DFT results

With B2GP-PLYP-D3(BJ)//ωB97X-D3(BJ), we obtain for the gas-phase ion-pair formation e⁻ + HfF4(NCMe) → HfF3(NCMe)⁺ + F⁻ + e⁻ (NCMe: acetonitrile) (remark: not checked against measurements) a thermochemical threshold at 0 K of 9.03 eV. Calculations on electron-impact ion-pair formation from gas-phase AlH(PH₃) producing AlH⁻ and PH₃⁺ with B2GP-PLYP-D3(BJ)//ωB97X-D3(BJ) (remark: not checked against measurements) yield a thermochemical threshold at 0 K of 9.82 eV. Calculations on the gas-phase dissociative ionization e⁻ + HNO3 → HONO + O⁺ + 2 e⁻ (parent molecule: nitric acid) with B2GP-PLYP-D3(BJ)//ωB97X-D3(BJ) (remark: this method's mean absolute error is over its lab check's limit) yield a thermochemical threshold at 0 K of 16.75 eV. With r2SCAN-D4//ωB97X-D3(BJ), we obtain for the process GeBr₃I(g) + e⁻ → GeBr₂I(g) + Br⁺(g) + 2e⁻ (remark: not checked against measurements) a thermochemical threshold at 0 K of 14.75 eV. With r2SCAN-D4//ωB97X-D3(BJ), we obtain for the gas-phase dissociative electron attachment e⁻ + AlMe2(iPr) → AlMe2 + iPr⁻ (remark: not checked against measurements) a thermochemical threshold at 0 K of 3.15 eV. With r2SCAN-D4//ωB97X-D3(BJ), we obtain for the gas-phase dissociative ionization e⁻ + Hdmap → dmap + H⁺ + 2 e⁻ (parent molecule: 1-dimethylamino-2-propanol, dmap: 1-dimethylamino-2-propoxyl radical) a thermochemical threshold at 0 K of 17.64 eV. With PBE0-D3(BJ)//ωB97X-D3(BJ), we obtain for the process InCl₂I(g) + e⁻ → InCl₂(g) + I⁺(g) + 2e⁻ (remark: not checked against measurements) a thermochemical threshold at 0 K of 12.96 eV. With ωB97M-V//ωB97X-D3(BJ), we obtain for the gas-phase ion-pair formation e⁻ + BF(NH2) → B(NH2)⁺ + F⁻ + e⁻ (remark: not checked against measurements) a thermochemical threshold at 0 K of 11.15 eV.